First-principles data

Q: What does r2SCAN+rVV10 give for willemite-II trisilicon tetranitride (remark: doubtful: it includes the strain energy of another functional's geometry)?
A: The ΔE (vs. P63/m phase) is 88.44 meV/atom.

Task: estimate the PBEsol result for spinel trigermanium tetranitride (remark: doubtful).
Answer: ΔE (vs. P63/m phase) 17.63 meV/atom

Q: What does PBE+D3(BJ) give for silicon diphosphate (SiP2O7) (P21/c)?
A: The ΔE (vs. P63/m phase) is 20.99 meV/atom.

Task: estimate the LAK result for Sn3As4 (I-43d) (remark: doubtful: it includes the strain energy of another functional's geometry).
Answer: ΔE (vs. P63/m phase) -55.02 meV/atom

Q: What does PBEsol give for tritin tetranitride (Sn3N4) (I-43d)?
A: The ΔE (vs. P63/m phase) is 7.36 meV/atom.

Q: What does PBEsol give for Ge3As4 (I-43d)?
A: The ΔE (vs. P63/m phase) is -33.78 meV/atom.